{"formula": "Pu2HCl3", "sg": "C2/m", "xc": "DFT-r2SCAN", "DOS at E_F with SOC [per eV per atom]": 0.84}
{"formula": "AcPtSnO6", "sg": "P-31c", "xc": "DFT-r2SCAN", "DOS at E_F with SOC [per eV per atom]": 0.58}
{"formula": "Mg2WIr5B2", "sg": "P4/mbm", "xc": "DFT-r2SCAN", "DOS at E_F with SOC [per eV per atom]": 0.18, "cohesive energy E_c including the spin-orbit interaction [eV/atom]": 5.98}
{"formula": "Mg14InSn", "sg": "P4/mmm", "xc": "DFT-r2SCAN", "DOS at E_F with SOC [per eV per atom]": 0.34}
{"formula": "YHf5", "sg": "P-62m", "xc": "DFT-r2SCAN", "DOS at E_F with SOC [per eV per atom]": 0.69, "cohesive energy E_c including the spin-orbit interaction [eV/atom]": 5.63}
{"formula": "Y3Au5", "sg": "P-62m", "xc": "DFT-r2SCAN", "DOS at E_F with SOC [per eV per atom]": 0.42}
{"formula": "Ca2PtAl3", "sg": "R-3m", "xc": "DFT-r2SCAN", "DOS at E_F with SOC [per eV per atom]": 0.43, "cohesive energy E_c including the spin-orbit interaction [eV/atom]": 4.02}
{"formula": "Rb4IO6", "sg": "R-3c", "xc": "DFT-r2SCAN", "DOS at E_F with SOC [per eV per atom]": 0.59}
{"formula": "HoAuIn", "sg": "P-62m", "xc": "DFT-r2SCAN", "DOS at E_F with SOC [per eV per atom]": 0.31}
{"formula": "BaAg2BiP", "sg": "P4/nmm", "xc": "r2SCAN+rVV10", "DOS at E_F with SOC [per eV per atom]": 0.26}
{"formula": "CaY2Pt2", "sg": "P4/mbm", "xc": "DFT-r2SCAN", "DOS at E_F with SOC [per eV per atom]": 0.77, "cohesive energy E_c including the spin-orbit interaction [eV/atom]": 5.14}
{"formula": "La2Pt4GaP3", "sg": "P-4m2", "xc": "DFT-r2SCAN", "DOS at E_F with SOC [per eV per atom]": 0.39}
{"formula": "Zr2TaAu", "sg": "Pmmm", "xc": "DFT-r2SCAN", "DOS at E_F with SOC [per eV per atom]": 0.78}
{"formula": "Ni2Sn5", "sg": "C2/c", "xc": "DFT-r2SCAN", "DOS at E_F with SOC [per eV per atom]": 0.39}
{"formula": "HfAgZn14", "sg": "Amm2", "xc": "DFT-r2SCAN", "DOS at E_F with SOC [per eV per atom]": 0.24}
{"formula": "CsNp2F8", "sg": "C2/m", "xc": "DFT-r2SCAN", "DOS at E_F with SOC [per eV per atom]": 0.86}
{"formula": "Ni2BiS", "sg": "Pmma", "xc": "r2SCAN+rVV10", "DOS at E_F with SOC [per eV per atom]": 0.51}
{"formula": "ZrAuZn", "sg": "Immm", "xc": "DFT-r2SCAN", "DOS at E_F with SOC [per eV per atom]": 0.46}
{"formula": "Zr5CuSb3", "sg": "P63/mcm", "xc": "DFT-r2SCAN", "DOS at E_F with SOC [per eV per atom]": 0.48}
{"formula": "Tm5Pt3", "sg": "P63/mcm", "xc": "DFT-r2SCAN", "DOS at E_F with SOC [per eV per atom]": 0.80}
{"formula": "Mg3PtIn3Ge2", "sg": "P-62m", "xc": "DFT-r2SCAN", "DOS at E_F with SOC [per eV per atom]": 0.15}
{"formula": "CdH2I5", "sg": "P1", "xc": "r2SCAN+rVV10", "DOS at E_F with SOC [per eV per atom]": 0.07}
{"formula": "BaPdPtGa2", "sg": "I-4m2", "xc": "DFT-r2SCAN", "DOS at E_F with SOC [per eV per atom]": 0.46}
{"formula": "TiRhPtCu", "sg": "Pmmm", "xc": "DFT-r2SCAN", "DOS at E_F with SOC [per eV per atom]": 0.17, "cohesive energy E_c including the spin-orbit interaction [eV/atom]": 5.45}